First-principles data

Within rVV10, VHfSe₂Te₂ (No. 187) (using the HfMoSe₂Te₂ cell parameters) is found to have a total magnetic moment per atom of 0.18 Bohr magnetons per atom. Ge2MnTe4 (C2/m) was studied in HSE06 hybrid DFT, where its total magnetic moment per atom equals 0.56 Bohr magnetons per atom. Within rSCAN, VRuIrGa (F-43m) is found to have a total magnetic moment per atom of 0.25 Bohr magnetons per atom. GaCuMn (P6$_3$/mmc) (biaxially strained by +2.4% in the (11$\bar{2}$0) plane) was studied in HSE06 hybrid DFT, where its total magnetic moment per atom equals 1.38 Bohr magnetons per atom. Within rev-vdW-DF2, MoTe$_3$S$_8$ (R$\bar{3}$m) is found to have a total magnetic moment per atom of 0.03 Bohr magnetons per atom. Within rVV10+SOC, TiVS$_3$Se (P3m1) is found to have a total magnetic moment per atom of 0.15 Bohr magnetons per atom. PtMn (Pm-3m) was studied in r2SCAN meta-GGA (remark: not the ground state), where its total magnetic moment per atom equals 2.29 Bohr magnetons per atom. Pb$_2$Fe (I4/mcm) was studied in LDA (VWN), where its total magnetic moment per atom equals 0.77 Bohr magnetons per atom.